Computed values

PET-MAD-S 1.6+D3(BJ) (machine-learned potential) predicts that ordered In$_{0.5}$Ga$_{0.5}$S (P6$_{3}$mc) (remark: without LO-TO splitting) has an ω$_{max}$(Γ) of 329 cm^-1.
PET-MAD-S 1.6 (machine-learned potential) gives the Au-Cu-Sn compound AuCuSn$_{2}$ (P$\bar{3}$m1) (remark: without LO-TO splitting) an ω$_{max}$(Γ) of 204 cm^-1.
PBEsol gives Ga$_{3}$PAsSb (Imm2) (remark: without LO-TO splitting) an ω$_{max}$(Γ) of 331 cm^-1.
PET-OMAD-S (machine-learned potential) predicts that Hf$_{2}$N$_{2}$S (P6$_{3}$/mmc) (remark: without LO-TO splitting) has an ω$_{max}$(Γ) of 618 cm^-1.
PBE+D3(BJ) gives ZrSnS4 (P2/m) (remark: without LO-TO splitting) an ω$_{max}$(Γ) of 328 cm^-1.
SevenNet-0 (machine-learned potential) gives the Co-Pt-Pd compound Co$_{2}$PtPd (Pmmm) (remark: without LO-TO splitting) an ω$_{max}$(Γ) of 180 cm^-1.
PBE gives NbPt2Al3 (Pmc21) (remark: without LO-TO splitting) an ω$_{max}$(Γ) of 381 cm^-1.
SevenNet-0 (machine-learned potential) gives RuNiGeSi (P2$_{1}$) (remark: without LO-TO splitting) an ω$_{max}$(Γ) of 325 cm^-1.
PET-OMat-S (machine-learned potential) predicts that WMo2AlN4 (Cm) (remark: without LO-TO splitting) has an ω$_{max}$(Γ) of 818 cm^-1.
PET-OMat-S (machine-learned potential) gives NiCdSb4 (P2_1/c) (remark: without LO-TO splitting) an ω$_{max}$(Γ) of 228 cm^-1.
PBEsol gives ZnSnBi2 (R3m) (remark: without LO-TO splitting) an ω$_{max}$(Γ) of 183 cm^-1.
PET-OMat-S (machine-learned potential) gives Pb5S4Te (R-3m) (remark: without LO-TO splitting) an ω$_{max}$(Γ) of 221 cm^-1.